A neutral Hf antisite on the Ru site (Hf_Ru) in cubic HfCrRuAl (F-43m, No. 216) (32-atom cell, from the pure elements) was studied in r2SCAN (remark: doubtful), where its formation energy E_f equals 3.19 eV.
Within r²SCAN+D3(BJ), a neutral Na vacancy (next to 2 Cl and 4 H) in Na5HCl4 (I4/mmm) (30-atom cell, from the pure elements) is found to have a formation energy E_f of 3.35 eV.
A neutral Pd vacancy (next to 4 Ni and 8 Pd) in Pd6NiAg (P4/mmm) (32-atom cell, from the pure elements) was studied in HSE06 (remark: doubtful: it includes the strain energy of another functional's geometry), where its formation energy E_f equals 1.15 eV.
A neutral K vacancy (V_K) (10-fold site) in tetragonal K5AuO2Te (P4/mmm, No. 123) (36-atom cell, from the pure elements) was studied in optB86b-vdW (remark: doubtful: it includes the strain energy of another functional's geometry), where its formation energy E_f equals 2.38 eV.
A neutral Co antisite on the Pd site (Co_Pd) (next to 10 Co and 2 Pd) in tetragonal Co5Pd3 (I4/mmm, No. 139) (32-atom cell, Pd-rich) was studied in optB86b-vdW (remark: doubtful: it includes the strain energy of another functional's geometry), where its formation energy E_f equals -0.24 eV.
Within PBEsol, a neutral Nb vacancy (V_Nb) in rhombohedral Nb2CSb (R-3m, No. 166) (28-atom cell, from the pure elements) is found to have a formation energy E_f of 2.55 eV.
Within HSE06, a neutral In vacancy (V_In) in tetragonal RuIn2 (P4/mmm, No. 123) (24-atom cell, In-rich) (remark: doubtful: it includes the strain energy of another functional's geometry) is found to have a formation energy E_f of 2.49 eV.
Within PBEsol, the neutral Sn self-interstitial (Sn_i) in monoclinic Mg3Ga2SnO8 (Cm, No. 8) (28-atom cell, from the pure elements) is found to have a formation energy E_f of 6.56 eV.
Within rVV10, the neutral Hf self-interstitial (Hf_i) in trigonal ordered Hf0.8Zr0.2S1.8Se0.2 (P3m1, No. 156) (60-atom cell, from the pure elements) (remark: doubtful) is found to have a formation energy E_f of -0.93 eV.
A neutral Sc-on-Rh antisite in ScRhCoIn (F-43m) (32-atom cell, from the pure elements) was studied in r²SCAN+rVV10, where its formation energy E_f equals 1.76 eV.
Within PET-OMat-S (machine-learned potential), a neutral Mo-on-Se antisite (next to 2 Mo and 1 W) in a sheet of WMoVSe6 (27-atom cell, from the pure elements) is found to have a formation energy E_f of 4.47 eV.
Within N12, a neutral Ni antisite on the In site (Ni_In) in trigonal Y3NiIn3Si2 (P31m, No. 157) (27-atom cell, from the pure elements) (remark: doubtful: it includes the strain energy of another functional's geometry) is found to have a formation energy E_f of 0.09 eV.